unsupported 5-cation-layer Hf0.5Zr0.5O2 (111) slab cleaved from the monoclinic P21/c phase, Hf/Zr alternating plane by plane, after adsorption of 3 NH3 per side per 49 Å² cell by r²SCAN+rVV10 (remark: not checked against measurements; sensitive to the arrangement of H; the k-mesh can miss a band edge) → electron affinity from the bulk CBM, averaged over both surfaces 0.23 eV